We ran r2SCAN+rVV10 on an orthorhombic BaCO3(001)/rhombohedral SbI3(0001) stack and found that its W_sep is 0.211 J/m², its shortest distance across the interface is 3.11 Å and its potential step due to the interface dipole is -0.230 eV.
We ran r2SCAN+rVV10 on a bct In(101)/cubic CoSi2(111) stack, fit 2 and found that its W_sep is 1.66 J/m², its shortest distance across the interface is 2.70 Å and its ΔΦ (film relative to the substrate) is -1.23 eV.
When Pa-3 ZnSe2(100) on Pa-3 MgSe2(100) is calculated with r2SCAN+rVV10, the W_sep is 0.973 J/m², the shortest distance across the interface is 2.61 Å and the potential step due to the interface dipole is 0.228 eV.
We ran r2SCAN+rVV10 on a NaCl-type LiI(100)/orthorhombic Ag2GeS3(100) stack and found that its W_sep is 0.226 J/m², its shortest distance across the interface is 2.62 Å and its potential step due to the interface dipole is -0.338 eV.
When Fm-3m NaBr(100) on I-4 ZnGa2Te4(100) is calculated with r2SCAN+rVV10, the W_sep is 0.154 J/m², the shortest distance across the interface is 3.45 Å and the potential step due to the interface dipole is -0.00231 eV.
We ran r2SCAN+rVV10 on a face-centered cubic Pt(111)/cubic BeSe(110) stack, fit 2 (remark: this method failed a lab check: work of separation) and found that its W_sep is 1.58 J/m².
When a cubic Na2S(111)/trigonal CaI2(0001) stack is calculated with r2SCAN+rVV10, the W_sep is 0.202 J/m², the shortest distance across the interface is 3.70 Å and the potential step due to the interface dipole is -0.0923 eV.
We ran r2SCAN+rVV10 on a cubic RbCl(100)/orthorhombic SrGd2O4(001) stack and found that its W_sep is 0.447 J/m², its shortest distance across the interface is 2.81 Å and its potential step due to the interface dipole is -0.950 eV.
When a monoclinic MoO2(010)/SnSe(100) (Pnma) stack is calculated with r2SCAN+rVV10 (remark: this method failed a lab check: work of separation), the W_sep is 0.351 J/m².
We ran r2SCAN+rVV10 on a face-centered cubic Au(111)/cubic ZnSe(111)B stack, fit 4 (remark: this method failed a lab check: work of separation) and found that its W_sep is 1.07 J/m².
We ran r2SCAN+rVV10 on a monoclinic NbAs2(001)/orthorhombic AlGaN2(010) [wurtzite (10-10)] stack (remark: this method failed a lab check: work of separation) and found that its W_sep is 2.14 J/m².
When P4/nmm SmSF(001) on Pmc21 ScAlN2(010) [wurtzite (10-10)] is calculated with r2SCAN+rVV10, the W_sep is 1.06 J/m², the shortest distance across the interface is 2.32 Å and the potential step due to the interface dipole is 2.23 eV.
When Fm-3m YH2(111) on I4122 CdAs2(100) is calculated with r2SCAN+rVV10 (remark: this method failed a lab check: work of separation), the W_sep is 1.16 J/m².
We ran r2SCAN+rVV10 on a hexagonal MnSb(10-10)/orthorhombic GeS(001) stack (remark: this method failed a lab check: work of separation) and found that its W_sep is 0.417 J/m².
We ran r2SCAN+rVV10 on I41/amd SrCu2O2(100) on P63/mmc MoS2(0001) and found that its W_sep is 0.676 J/m², its shortest distance across the interface is 2.20 Å and its potential step due to the interface dipole is -0.660 eV.
When a tetragonal ZrAl3(001)/cubic In2O3(110) stack is calculated with r2SCAN+rVV10 (remark: this method failed a lab check: work of separation), the W_sep is 2.27 J/m².